Simulation summary

According to HSE06, barium uranium telluride (BaUTe₆) in P2₁/c has a computed minimum vertical gap between the valence and conduction bands of 1.37 eV.
At the HSE06 level, K₂NpBr₄Cl₂ in C2/m shows a computed minimum vertical gap between the valence and conduction bands of 3.37 eV.
According to r2SCAN, SrCa6Sn3N2 in Cmmm has an ε2^inter(0.5 eV) of 14, an ε2^inter(0.75 eV) of 4.6, an ε2^inter(1 eV) of 5.6, an ε2^inter(1.25 eV) of 7.2, an ε2^inter(1.5 eV) of 12 and an ε2^inter(2 eV) of 11.
At the r2SCAN+U level, sodium manganese palladium oxide (NaMnPdO₄) in Imma shows a m*_DOS (electrons) of 0.96 m0, a conduction band effective density of states Nc at room temperature of 2.4e+19 cm⁻³, an energy separation to the next conduction band of the same spin of 0.50 eV, a mh* of 2.6 m0, a m*_DOS,h of 4.0 m0 and an effective density of states in the valence band at room temperature of 2e+20 cm⁻³.
At the r2SCAN level, strontium actinium neptunium nitride (Sr₂AcNpN₄) in P2/m shows a hole mass along the b-axis of 1.5 m0.
According to r2SCAN+U, nickel sulfate (NiSO₄) in Pnma has a CBM effective mass of 11.00 m0.
According to r2SCAN, cobalt gallium germanide (Co₂GaGe₂) in P3̄m1 has a 3d-projected electron count per Co site in the occupied bands of 8.1, an occupied Co 3d band centre relative to EF of -1.76 eV, a 4s-projected electron count per Ga site in the occupied bands of 1.1, an occupied Ga 4s band centre relative to EF of -7.37 eV, a 4p-projected electron count per Ga site in the occupied bands of 2.2 and an occupied Ga 4p band centre relative to EF of -4.69 eV.
At the r2SCAN level, intermetallic Ta₄Nb₃Re in P4/mmm shows an ωp of 6.95 eV, a root mean square (RMS) electron velocity on the Fermi surface of 5.74 ×10⁵ m/s, a ρ0 × λ of 6.18 ×10⁻¹⁶ Ω m², a minimum plasma frequency of 5.06 eV, a Drude plasma energy (maximum over directions) of 7.73 eV and a resistivity–mean free path product along the best axis of 4.98 ×10⁻¹⁶ Ω m².